Relaxed structures from a DFT study of gaseous Sn(hmds)(OH); name: (bis(trimethylsilyl)amido)(hydroxo)tin

They can include metastable forms and fragments. An ion may have rearranged or come apart. Learned potentials proposed many of the starting structures.

The neutral form of Sn(hmds)(OH) (6 C, 19 H, 1 N, 1 O, 2 Si and 1 Sn atoms, singlet), relaxed in ωB97X-D3(BJ):
30
pbc="F F F"
Sn -0.008 -1.176 -2.526
C 0.75 -0.436 2.212
Si -0.131 -1.224 0.752
C 0.62 -2.93 0.554
C -1.95 -1.359 1.153
N 0.124 -0.295 -0.701
Si 0.345 1.421 -0.695
C 0.239 2.067 -2.461
C 2.017 1.949 -0.036
C -1.013 2.27 0.278
H 1.84 -0.416 2.061
H 0.549 -1.045 3.11
H 0.414 0.589 2.429
H 0.561 -3.48 1.507
H 0.091 -3.518 -0.21
H 1.686 -2.86 0.279
H -2.395 -0.363 1.31
H -2.114 -1.952 2.067
H -2.476 -1.847 0.319
H 0.326 3.166 -2.439
H -0.723 1.831 -2.947
H 1.05 1.692 -3.106
H 2.151 3.036 -0.167
H 2.828 1.441 -0.583
H 2.137 1.722 1.033
H -1.999 2.029 -0.149
H -0.885 3.364 0.245
H -1.024 1.966 1.335
O -1.38 -2.514 -1.963
H -1.631 -3.13 -2.66

The cation of Sn(hmds)(OH) (6 C, 19 H, 1 N, 1 O, 2 Si and 1 Sn atoms, charge +1, doublet), relaxed in ωB97X-D3(BJ):
30
pbc="F F F"
Sn 0.072 0.533 -2.758
C 1.471 -2.038 0.396
Si 1.592 -0.2 0.168
C 2.874 0.258 -1.11
C 1.807 0.763 1.74
N 0.022 0.264 -0.58
Si -1.589 0.454 0.192
C -1.557 2.183 0.882
C -2.804 0.29 -1.213
C -1.822 -0.863 1.474
H 2.468 -2.419 0.675
H 1.162 -2.526 -0.539
H 0.767 -2.311 1.194
H 2.786 -0.356 -2.024
H 2.844 1.327 -1.379
H 3.883 0.064 -0.712
H 1.812 1.849 1.559
H 1.026 0.532 2.479
H 2.778 0.497 2.19
H -2.555 2.411 1.291
H -1.333 2.935 0.11
H -0.825 2.286 1.696
H -3.836 0.354 -0.83
H -2.707 -0.683 -1.723
H -2.709 1.102 -1.957
H -2.821 -0.746 1.926
H -1.081 -0.795 2.284
H -1.772 -1.869 1.031
O 0.031 -1.425 -2.803
H 0.017 -1.871 -3.66

The anion of Sn(hmds)(OH) (6 C, 19 H, 1 N, 1 O, 2 Si and 1 Sn atoms, charge -1, doublet), relaxed in ωB97X-D3(BJ):
30
pbc="F F F"
Sn -0.026 1.583 2.51
C -1.654 -0.603 -1.718
Si -1.556 0.008 0.073
C -1.939 -1.502 1.142
C -2.999 1.207 0.255
N -0.074 0.727 0.477
Si 1.42 0.366 -0.25
C 1.823 -1.482 -0.213
C 1.498 0.892 -2.069
C 2.865 1.232 0.58
H -1.557 0.232 -2.43
H -2.635 -1.08 -1.885
H -0.874 -1.344 -1.954
H -2.915 -1.951 0.887
H -1.957 -1.215 2.206
H -1.16 -2.272 1.01
H -3.071 1.574 1.291
H -2.855 2.079 -0.405
H -3.953 0.722 -0.013
H 1.032 -2.085 -0.69
H 1.92 -1.814 0.834
H 2.774 -1.697 -0.73
H 0.809 0.316 -2.706
H 1.236 1.959 -2.164
H 2.52 0.755 -2.462
H 2.744 2.327 0.561
H 2.948 0.917 1.631
H 3.801 0.975 0.053
O 1.105 0.004 3.244
H 0.729 -0.829 2.938
